Simulation summary

[transition-state theory on r2SCAN+rVV10] amorphous SiC:H with a hydrogen content of 42 at.% (simulation cell Si40C44H60), reaction Si-C + HF → Si-F + H-C of one molecule with one Si-C bond, at one 1.9 Å bond picked for a low transition state, with the attacked Si bonded to 4 C, and the leaving C to 4 Si at angles of 86°, 121° and 122° to the bond (remark: not checked against measurements; the glass is a bond-switching model; no tunnelling or back reaction): log₁₀(k0/s⁻¹) at 25 °C, with the zero-point term absorbed into the prefactor k0 = 13.5, log10(k/s⁻¹) at 400 °C, with the molecule already next to the bond = 5.7, lg r at 400 °C (reaction frequency r per bond in s⁻¹, gas uptake equilibrated at 1 bar) = 1.9, log₁₀(k0/s⁻¹) at 400 °C, with the zero-point term absorbed into the prefactor k0 = 12.8, log10(k/s⁻¹) at 900 °C, with the molecule already next to the bond = 8.5, lg r at 900 °C (reaction frequency r per bond in s⁻¹, gas uptake equilibrated at 1 bar) = 3.5
[HSE06 on r2SCAN geometries] In-Ga-Zn oxide (amorphous, 1:3:6 metal atomic ratio), Ga atom (bonded to 4 O; 3.28 Å from the defect) at interstitial H (charge -1; as a hydroxyl; nearest metals Zn at 2.5 Å, Zn at 2.6 Å, In at 2.7 Å, Ga at 3.0 Å and Zn at 3.0 Å) (remark: such values missed their lab check; a learned potential made the glass; it may ionize in a larger cell; metals trap two of the electrons, and in HSE06 such forms are almost never as stable as charge +1; includes a lasting rearrangement of the glass): nuclear quadrupole coupling constant C_Q of ⁷¹Ga = 19.9 MHz
[PBEsol + Boltzmann transport with a constant mean free path] YCoGa5 [P4/mmm], r2SCAN structure (remark: the same calculation in r2SCAN missed its lab check; the mean Hall coefficient's sign depends on the scattering that is assumed): ordinary Hall coefficient R0 at 295 K in a weak field parallel to a (negative for electron-like carriers) = 2.58 ×10⁻¹⁰ m³/C, normal Hall coefficient at 295 K in a weak magnetic field parallel to c (negative for n-type conduction) = -1.85 ×10⁻¹⁰ m³/C, ordinary RH at 295 K (low-field limit, directional average, negative if electron-like) = 1.10 ×10⁻¹⁰ m³/C
[HSE06+rVV10 on r2SCAN+rVV10 geometries] one Ag atom on free-standing monolayer InSe with one Se vacancy in the upper face (remark: the same calculation in r2SCAN+rVV10 missed its lab check): binding energy at the most stable site, relative to the free atom (positive = bound) = 1.90 eV, saddle-point energy for passing through, measured from the free-atom limit = -0.55 eV, most favourable site energy, adatom on the perfect sheet taken as zero = -1.14 eV, transition-state energy of through-layer migration, adatom on the pristine layer as reference = 0.21 eV
[scalar-relativistic Hartree-Fock] C–Cr pair (neutral atoms, isolated), lowest electronic state found, head-on collision, by centre-of-mass energy (remark: not checked against measurements): minimum interatomic separation R_min in a collision at 10 eV = 1.137 Å, minimum interatomic separation R_min in a collision at 30 eV = 0.920 Å, minimum interatomic separation R_min in a collision at 100 eV = 0.708 Å, minimum interatomic separation R_min in a collision at 300 eV = 0.525 Å, minimum interatomic separation R_min in a collision at 1000 eV = 0.3314 Å, minimum interatomic separation R_min in a collision at 3000 eV = 0.2035 Å
[DD-PBE0 on HSE06 geometries] wurtzite AlN, hydrogen–carbon complex (H_{i}–C_{N}), charge -1, spin 1/2, about Cs symmetry (remark: this charge is never the stable one): net spin magnetization summed over all Al sites = 0.18 electrons, net spin magnetization summed over all C sites = 0.24 electrons, net spin magnetization summed over all H sites = 0.39 electrons, net spin magnetization summed over all N sites = 0.18 electrons
[rev-vdW-DF2] CH3C(CH3)OH adsorbate on Mo(110): d(C_ads–Mo_surf), shortest = 2.27 Å, d(O_ads–Mo_surf), shortest = 2.27 Å, C–C bond length in the adsorbate = 1.52 Å, carbon–oxygen bond length in the adsorbate = 1.54 Å
[PBE0-D3(BJ)/SMD//B3LYP-D4] the aqueous cleavage of the Ge-N bond of Ge(OH)3-NH2 (a cluster model of the oxidised surface of a nitride of Ge) by HCl, 3 further explicit waters, etchant at 1 mol/L, its parts already together, associative path (remark: this method missed its lab check): ΔG‡ at 25 °C (maximum rise in G from the reactants or any prior on- or off-path minimum) = 37.6 kJ/mol, log10 k (Eyring, per bond, k in s⁻¹, 25 °C, 1 M preassociated etchant) = 6.2
[DD-RSH-CAM] wurtzite GaN, bismuth replacing gallium (BiGa) (remark: spin-orbit coupling matters here, and is left out): (+2/+1) charge transition level above the VBM = 1.82 eV, (+2/+1) charge transition level below the CBM = 1.81 eV, (+1/0) charge transition level above the VBM = 2.50 eV, (+1/0) charge transition level below the CBM = 1.13 eV
[PBEsol ΔSCF on r2SCAN+rVV10 geometries] bare CoSi2(111) slab whose topmost trilayer is Si–Co–Si, C atom (in C2H8NSi; bonded to 3 H and N; one of 2 alike) of reacted SiH3(NMe2) (split into C2H8NSi (on Co and Si) and H (on Co and Si)), coverage 0.91 per nm² (remark: not checked against measurements; other products may be lower): core-level C 1s binding-energy shift (relative to C bonded to 3 H and N in gaseous SiH3(NMe2), after adding the adsorbate-free surface's work function) = -0.74 eV
[r2SCAN] amorphous InGaZnO4, O atom (bonded to 1 In, 1 Ga and 1 Zn; 1.75 Å from the defect) at an O vacancy holding two H (charge 0; as one H on metal and a hydroxyl; the missing O was bonded to 3 In; nearest metals In at 2.0 Å, In at 2.1 Å, In at 2.3 Å, Zn at 3.0 Å and Zn at 3.2 Å) (remark: such values missed their lab check; a learned potential made the glass; it may ionize in a larger cell; includes a lasting rearrangement of the glass): ¹⁷O C_Q = 3.90 MHz, EFG asymmetry parameter η = 0.85
[DD-RSH-CAM] cristobalite-like GeSe2 [I-42d], tantalum replacing germanium (TaGe) (remark: spin-orbit coupling matters here, and is left out; less sure for a partly filled d or f shell; this method missed its lab check): (+1/0) charge transition level above the VBM = 1.25 eV, (+1/0) charge transition level below the CBM = 1.62 eV, (0/−2) charge transition level above the VBM = 2.04 eV, (0/−2) charge transition level below the CBM = 0.83 eV
[harmonic transition-state theory on r2SCAN+rVV10//rev-vdW-DF2] reaction AlH(N(CH3)2)2* → AlH(N(CH3)2)* + N(CH3)2* on Al-terminated θ-CuAl2(001) (remark: the same calculation in rev-vdW-DF2 missed its lab check on barriers): lg(k_fwd/s⁻¹) at 200 °C = 7.0, lg(k_fwd/s⁻¹) at 300 °C = 8.2, lg(k_fwd/s⁻¹) at 400 °C = 9.0, common logarithm of the rate constant of the back reaction in s⁻¹ per site, at 300 °C and unit coverages = 8.9, log10 of the fraction of gas-phase collisions with the surface that lead to reaction at 300 °C = 0.0
[ωB97M-V//ωB97X-D3(BJ)] encounter complex in the gas-phase formation of Mo(OSiH3)(OH)F4 from MoOF4 and SiH3OH, singlet; second reactant: a molecular model of a lone silanol, in its smallest model; surface modeled: silica (remark: not checked against measurements): enthalpy relative to the separated reactants at 298 K = -65.1 kJ/mol
[r2SCAN+rVV10] exposed (100) plane of delta-phase ZnCl2, reaction Zn(en)* + 2 Cl* → Zn vacancy + ZnCl2(en)(g) (en = ethylenediamine) at a top Zn atom (originally bonded to 4 Cl), 1.82 nm² cell (remark: not checked against measurements): E_des of the etch product = 2.21 eV
[RPBE] Σ13 (320)[001] symmetric tilt grain boundary in rock-salt TiN (remark: not checked against measurements): grain boundary energy = 1.764 J/m2
[B3LYP-D4/C-PCM] second intermediate in the aqueous cleavage of the Si-O bond of Si(OSiH3)2(OCH3)-OSiH3 (a cluster model of SiO2) by HF with H3O⁺, 3 further explicit waters, etchant at 1 mol/L, its parts already together, associative path; at this point: adduct: Si–O distance to the leaving group = 2.018 Å, length of the new Si-F bond = 1.669 Å, angle of the new bond relative to the bond to the leaving group = 177 °
[r2SCAN+rVV10] H-covered In0.5Ga0.5P(001)-2×2, loss peak (mostly the P-H stretch of PH bonded to Ga, In and P) in the infrared difference spectrum (after less before, reacting groups only, field normal to the surface, 20 cm-1 line width) of the step PH3(g) + H* → PH2* + H2(g) (at a surface P atom; with one H on each dimer), 1.3 nm² cell (remark: the product may have lower forms): wave number (harmonic) = 2399 cm^-1
[scalar-relativistic r2SCAN] Mg–Zn pair (neutral atoms, isolated), lowest electronic state found, spin-unrestricted: expectation value of the total spin-squared operator S² at r = 0.5 Å = 2.01, expectation value of the total spin-squared operator S² at r = 0.6 Å = 2.01, expectation value of the total spin-squared operator S² at r = 0.7 Å = 6.00, expectation value of the total spin-squared operator S² at r = 0.8 Å = 2.38, expectation value of the total spin-squared operator S² at r = 0.9 Å = 2.09, expectation value of the total spin-squared operator S² at r = 1 Å = 2.04
[r2SCAN ΔSCF] amorphous In-Ga oxide (In:Ga = 3:1), O atom (neighbours Ga at 1.80 Å (which has 4 O), Ga at 1.90 Å (5 O), In at 2.04 Å (5 O); 3.96 Å from the defect) at interstitial H (charge -1; as H on metal; nearest metals Ga at 1.7 Å, In at 1.7 Å, Ga at 2.6 Å, In at 2.9 Å and In at 3.4 Å) (remark: not checked against measurements; a learned potential made the glass; usually not the lowest form at this charge; includes a lasting rearrangement of the glass; without the cell's charged background, about 0.2 eV higher per unit of positive charge): ΔBE(O 1s) relative to the O mean in the defect-free film = 0.03 eV
[HSE06 on r2SCAN geometries] 4H-SiC (P63mc) doped with boron to 1.0×10²¹ cm⁻³ (2.08% of the silicon sites), periodic array of neutral dopants, site beside 4 C (hexagonal), at the undoped r2SCAN lattice, site symmetry 3m, no spin-orbit coupling (remark: not checked against measurements; another form is close in energy, and other methods may prefer it): εv − εF = 0.178 eV, conduction band minimum relative to the Fermi level = 3.232 eV
[DD-r2SCAN] bixbyite Y2O3, vacancy on the oxygen sublattice (VO), net spin 0 μB at charge +2 and 1 μB at charge +1 (remark: the host also self-traps holes; such barriers missed their lab check, and real ones can be far lower): height of the crossing point above the initial-state minimum in the configuration coordinate diagram, hole capture at q = +1 = 1.89 eV, non-radiative hole-capture barrier by Marcus theory, starting from charge state +1 = 1.56 eV
[r2SCAN+rVV10] a free-standing (101) film of 6 cation layers cut from tetragonal (P42/nmc) HfO2, indexed on a 3.6 × 3.6 × 5.2 Å cell, with 2 H2O taken up on each face per 45 Å² cell (remark: not checked against measurements; sensitive to the arrangement of H): expansion (+) or contraction (−) of the 1–2 cation layer spacing relative to bulk (numbering starts at the face with the higher vacuum level) = 0.9 %, expansion (+) or contraction (−) of the 2–3 cation layer spacing relative to bulk (numbering starts at the face with the higher vacuum level) = 0.4 %, expansion (+) or contraction (−) of the 3–4 cation layer spacing relative to bulk (numbering starts at the face with the higher vacuum level) = 0.2 %, expansion (+) or contraction (−) of the 4–5 cation layer spacing relative to bulk (numbering starts at the face with the higher vacuum level) = 0.3 %, expansion (+) or contraction (−) of the 5–6 cation layer spacing relative to bulk (numbering starts at the face with the higher vacuum level) = 0.8 %
[scalar-relativistic r2SCAN] an isolated pair of neutral H and Ba atoms, lowest electronic state found: ε_HOMO(R = 0.25 Å) = -2.75 eV, ε_HOMO(R = 0.3 Å) = -2.75 eV, ε_HOMO(R = 0.35 Å) = -2.83 eV, ε_HOMO(R = 0.4 Å) = -2.82 eV, ε_HOMO(R = 0.45 Å) = -3.05 eV, ε_HOMO(R = 0.5 Å) = -3.02 eV
[ωB97M-V//r2SCAN+rVV10] AlHMe2 adsorbed on fluorinated α-Al2O3(0001), with 15.3 bridging F per nm², coverage 0.73 per nm², intact (remark: not checked against measurements; counts from the monomer, though the vapour can be largely dimers): E_slab+ads − E_slab − E_ads,free = -0.41 eV
[rev-vdW-DF2] single N-for-Ti substitution 4.6 Å deep in the Si/Ti-terminated C54-TiSi2(131) slab, axes a < b < c, N relaxes off the site (remark: this method missed its lab check on pure metals): N-on-Ti defect formation energy E_f (chemical potentials: gas-phase NH3 − 3/2 H2 for N, elemental solid for Ti) = 4.22 eV
[r2SCAN+rVV10] amorphous Si3N4 surface with 4.3 NH2 nm⁻² and 4.3 NH nm⁻², 1-hexene adsorbed, 1.16 nm² cell (remark: one patch of a glass that a learned potential made; the slab has a lower form): nearest-neighbor distance from the molecule's H to surface N = 2.58 Å, Q_Bader(adsorbate) = -0.01 e
[r2SCAN] a-In-Ga-O (cation ratio In:Ga = 1:1), O atom (bonded to 1 In and 2 Ga; 3.32 Å from the defect) at an O vacancy (charge +2; the missing O was bonded to 3 In; nearest metals In at 1.9 Å, In at 2.3 Å, In at 2.4 Å, In at 3.1 Å and Ga at 3.2 Å) (remark: such values missed their lab check; a learned potential made the glass): ¹⁷O C_Q = 4.51 MHz, EFG asymmetry parameter η = 0.41
[ωB97X-D3(BJ)] pre-reactive complex for the oxidative addition reaction Co(CO)3 + N2H4 → Co(NH2)2(CO)3 in the gas phase, doublet: relative entropy at 298 K and 1 bar (vs. separated reactants) = -141.9 J/(mol K), net charge of the first reactant fragment from Hirshfeld population analysis = -0.23 e, α minus β electron population on the first reactant's atoms = 0.98
[r2SCAN+rVV10 on rescaled r2SCAN geometries] cubic OsAl [Pm-3m], one Cl atom captured by the Al monovacancy, Cl next to 4 Al and 3 Os, one Os atom moved from its own site to a site of Al (remark: not checked against measurements; the lone vacancy reconstructs, with one Os atom moved from its own site to a site of Al): vacancy trapping energy of interstitial chlorine neglecting zero-point energy (positive when trapping is favorable) = 4.65 eV, trapping energy of interstitial chlorine at the vacancy (positive if trapping is favourable, including r2SCAN zero-point energy) = 4.68 eV
[RPBE//rev-vdW-DF2] dissociation of adsorbed CH2CH(O)CH2NC into adsorbed CH2CHCH2NC and an adsorbed O atom on Ni-terminated δ-Ni2Si(100) (axes b < a < c): reaction barrier measured from the adsorbed reactant = 0.54 eV
[HSE06-D3(BJ)//r2SCAN+rVV10 with a CCSD(T) cluster correction] Si(111), with one H on each top Si atom, etch step (*Si)3Si• + SF4(g) → (*Si)3SiF + SF3(g) (the dangling bond taking F from SF4), 1.15 nm² cell (remark: not checked against measurements; its electronic state is in doubt): ΔE (separated reactants → adsorbed products) = -1.92 eV